Computed values

orthorhombic copper(II) tantalate in Pmmm / DFT (r2SCAN) / net magnetization: 0.00 μ_B/atom
Ba3FeF9 in Pnma / r2SCAN+U / net magnetization: 0.38 μ_B/atom
Sc5AlSb2 in I4/mcm / DFT (r2SCAN) / net magnetization: 0.48 μ_B/atom
V3Cr2Rh in P4/mmm / DFT (r2SCAN) / net magnetization: 0.04 μ_B/atom
VRh2Pd in P4/mmm / DFT (r2SCAN) / net magnetization: 0.00 μ_B/atom
TiNi2Pd3 in Cmmm / DFT (r2SCAN) / net magnetization: 0.15 μ_B/atom
Na3Sr2NpO6 in C2/m / DFT (r2SCAN) / net magnetization: 0.17 μ_B/atom
GaCr4Se8 in F-43m / DFT (r2SCAN) / net magnetization: 0.85 μ_B/atom
C10H18Cl4CuN4 in P-1 / r2SCAN+rVV10 / net magnetization: 0.03 μ_B/atom
CuNiMn4Se8 in F-43m / DFT (r2SCAN) / net magnetization: 0.93 μ_B/atom
Ba5Al6 in P-6m2 / DFT (r2SCAN) / net magnetization: 0.08 μ_B/atom
BiIrF8 in P21/m / r2SCAN+rVV10 / net magnetization: 0.00 μ_B/atom
CoNi15Ge4 in P4/mmm / DFT (r2SCAN) / net magnetization: 0.28 μ_B/atom
Ti5NbAl6 in Immm / DFT (r2SCAN) / net magnetization: 0.01 μ_B/atom
Fe6Pd12N in R-3m / DFT (r2SCAN) / net magnetization: 1.26 μ_B/atom
Tl2EuP2S7 in P-1 / r2SCAN+rVV10 / net magnetization: 0.50 μ_B/atom